ordered Ta₀.₅Nb₀.₅B₂ in No. 71 was studied in r2SCAN+SOC, where its density of states N(E) averaged over approximately E_F ± 0.4 eV equals 0.302 states/eV per atom and its ΔE relative to the P6/mmm configuration equals -0.333 meV/atom. Ga₂Pt₄ScTa in No. 187 was studied in HISS, where its computed energy gap equals 0.0 eV. IrRuSr in No. 74 was studied in AM05, where its computed energy gap equals 0.0 eV. ilmenite zinc metastannate (-0.5% strain applied along the [0001] axis) was studied in DFT-PBEsol, where its electron effective mass m* equals 0.19 m₀. BaSe2Mo2O11 in Cmc21 (+2.25% biaxial strain in the (010) plane, other dimensions held) was studied in DFT (r2SCAN), where its computed energy gap equals 2.8 eV. Within DFT (r2SCAN), AlO₄W in No. 71 (at a pressure of 10 GPa) (remark: doubtful: the cells may differ in a second way, such as a distortion that only some of them made, so their differences needn't come from the stated change) is found to have a unit cell dimension a of 6.319 angstrom, a b-axis lattice constant of 6.278 angstrom, a lattice parameter c of 11.78 angstrom, a density ρ of 7.809 g/cc, an avg. NN distance r_NN of 1.893 angstrom and a smallest first-neighbour distance of tungsten of 1.891 angstrom. In experiments on AlO4W (C2/m) at ambient pressure, the density is 7.69 g/cm³ (single crystal). Li₃Mg in No. 225 (lattice fixed to that of Li₃Tl) was studied in DFT-PBEsol, where its density of states N(E) averaged over approximately E_F ± 0.2 eV equals 0.509 states/eV per atom, its average v_F equals 7.444 10⁵ m/s, its isotropic shear modulus μ (Hill approximation) equals 7.84 GPa, its VRH-averaged elastic modulus E equals 21.55 GPa, its C11 equals 31.20 GPa and its C12 equals 27.02 GPa. Within DFT-PBEsol, Ag₃HSe in No. 221 (lattice fixed to that of Na₃SeH) is found to have a computed energy gap of 0.0 eV.